According to DD-r2SCAN + one-dimensional multiphonon theory with HSE06 coupling, the N_O defect in rutile GeO2 (space group P4_2/mnm, No. 136) (net spin moment: 1 μB for charge +4, 0 μB for charge +3, metastable defect configuration for charge +3) (remark: it has rearranged away from the named sites; the same atoms are lower as another defect; one charge is never the lowest (negative U); from an extrapolated curve; other routes probably dominate; depends on where the coupling is taken; such values missed their lab check badly, and real capture can be far faster) has a direct non-radiative multiphonon capture cross-section for electrons at 300 K, defect initially in charge state +4 of 1.1e-18 cm².
At the HISS + one-dimensional multiphonon theory with HSE06 coupling level, a nearest-neighbor H_i–V_O pair in monoclinic HfO2 (on O bonded to 3 Hf at 2.08 Å on average, magnetization 1 μB per cell at charge 0 and 0 μB per cell at charge -1, not the lowest-energy form at charge -1) (remark: one charge is never the lowest (negative U); one vibration describes it poorly; other routes probably dominate; such values missed their lab check badly, and real capture can be far faster) shows a direct non-radiative multiphonon capture cross-section for electrons at 300 K, defect initially in charge state 0 of 5.8e-18 cm².